First-principles data

| compound | symmetry | system | theory | result |
|---|---|---|---|---|
| cobalt diantimonide (CoSb2) | I4/mcm, #140 | - | MS-B86bl | D(E) averaged from about 0.2 eV below to about 0.2 eV above E_F 0.840 states/eV per atom |
| CoNiAg | Imm2, #44 | cell parameters taken from CoNiCu | HSE06 | D(E) averaged from about 0.2 eV below to about 0.2 eV above E_F 0.328 states/eV per atom; degree of spin polarisation around E_F -38.40 %; maximum local spin moment 2.224 Bohr magnetons |
| Ag2In | Cmcm, #63 | - | PBEsol+SOC | D(E) averaged from about 0.2 eV below to about 0.2 eV above E_F 0.277 states/eV per atom |
| ScPtPdIn | F-43m, #216 | -3.6% equibiaxial strain in (111), other strain components zero | r²SCAN+SOC | D(E) averaged from about 0.2 eV below to about 0.2 eV above E_F 0.430 states/eV per atom; mean magnitude of the group velocity on the Fermi surface 6.876 10⁵ m/s; strain energy per atom 54.11 meV/atom; average in-plane stress (tensile positive) -15.19 GPa |
| PbInN | P4/nmm, #129 | - | r2SCAN | D(E) averaged from about 0.2 eV below to about 0.2 eV above E_F 0.306 states/eV per atom |
| YTi2InC | P4/mmm, #123 | - | HSE06 | D(E) averaged from about 0.2 eV below to about 0.2 eV above E_F 0.553 states/eV per atom; Voigt–Reuss–Hill shear modulus 91.38 GPa; Young's modulus (Voigt–Reuss–Hill average) 221.2 GPa; C11 270.6 GPa; C12 91.24 GPa; C13 38.84 GPa |
| CdCu2Zn2Se5 | R3m | - | r2SCAN | D(E) averaged from about 0.2 eV below to about 0.2 eV above E_F 0.481 states/eV per atom |
| Y2SiSe | P4/mmm | - | r2SCAN | D(E) averaged from about 0.2 eV below to about 0.2 eV above E_F 0.180 states/eV per atom; mean magnitude of the group velocity on the Fermi surface 5.687 10⁵ m/s |
| MgZr3N | Pm-3m, #221 | - | HSE06 | D(E) averaged from about 0.2 eV below to about 0.2 eV above E_F 0.397 states/eV per atom |
| Co4PtNi | P6/mmm, #191 | - | MS-B86bl | D(E) averaged from about 0.2 eV below to about 0.2 eV above E_F 0.718 states/eV per atom; degree of spin polarisation around E_F -60.90 %; maximum local spin moment 1.999 Bohr magnetons |
| cubic Pt3Al | - | -2.25% axial strain along [111] at fixed cross-section | LDA (VWN)+SOC | D(E) averaged from about 0.2 eV below to about 0.2 eV above E_F 0.625 states/eV per atom; mean magnitude of the group velocity on the Fermi surface 3.615 10⁵ m/s |
| Cu3Ni3Sn2 | Fmmm, #69 | +3% equibiaxial strain in (100), other strain components zero | PBEsol | D(E) averaged from about 0.2 eV below to about 0.2 eV above E_F 0.607 states/eV per atom; strain energy per atom 23.06 meV/atom; average in-plane stress (tensile positive) 8.617 GPa |